DFT results

r2SCAN run on Ba4PbBi3O12 in P-1 finished: magnetic moment = 0.00 μB/atom
r2SCAN+rVV10 run on ZnAl2S4 in Fd-3m finished: magnetic moment = 0.00 μB/atom
r2SCAN run on BaAu2Cd3 in P6/mmm finished: magnetic moment = 0.00 μB/atom
r2SCAN run on AlSiTe in P-3m1 finished: magnetic moment = 0.00 μB/atom
vdW-DF-cx run on tellurantimony (antimony telluride) finished: magnetic moment = 0.00 μB/atom
r2SCAN+rVV10 run on Y3NiSn2 in Pnma (remark: the magnetic order is undecided) finished: magnetic moment = 0.13 μB/atom
r2SCAN run on La2MgFeO6 in C2/m finished: magnetic moment = 0.00 μB/atom
r2SCAN run on CuZn2GaS4 in I-4 finished: magnetic moment = 0.00 μB/atom
r2SCAN run on Mn7C3 in Pnma finished: magnetic moment = 0.00 μB/atom
r2SCAN run on BaNiO3 in Pm-3m finished: magnetic moment = 0.29 μB/atom
r2SCANh run on zinc aluminum telluride in I-4 finished: magnetic moment = 0.00 μB/atom
HSE06+D3 run on BaSnS3 in Pnma finished: magnetic moment = 0.00 μB/atom
r2SCAN+rVV10 run on Na2PtC2 in P-3m1 finished: magnetic moment = 0.00 μB/atom
HSE06 run on ordered Ga0.5Al0.5Te in P-6m2 finished: magnetic moment = 0.00 μB/atom
r2SCAN+rVV10 run on BaCu in Cmcm finished: magnetic moment = 0.00 μB/atom
r2SCAN run on manganese monogermanide in P2_13 finished: magnetic moment = 0.00 μB/atom [observed: saturation moment per atom 0.95 μB (B20, in a saturating field, 5 K, approximate; field-induced technical saturation above about 13 T, helimagnet, magnetization curves)]
r2SCAN run on Ce2In3Ge3 in P1 (remark: the magnetic order is undecided) finished: magnetic moment = 0.00 μB/atom
r2SCAN run on Er5Ge3C in P6_3/mcm (remark: 4f moments left out) finished: magnetic moment = 0.00 μB/atom
HSE06 run on Ba7W4O19 in C2/m finished: magnetic moment = 0.00 μB/atom
r2SCAN+U run on MnTeO4 in P2/c finished: magnetic moment = 0.00 μB/atom
PBEsol run on Sc8C2N3 in C2/m finished: magnetic moment = 0.00 μB/atom
r2SCAN run on Y3Cu2Ga7 in Cmmm finished: magnetic moment = 0.00 μB/atom
r2SCAN run on Ce2BiN in P4/nmm (remark: the magnetic order is undecided) finished: magnetic moment = 0.48 μB/atom
r2SCAN run on Tc4Al11 in P-1 finished: magnetic moment = 0.00 μB/atom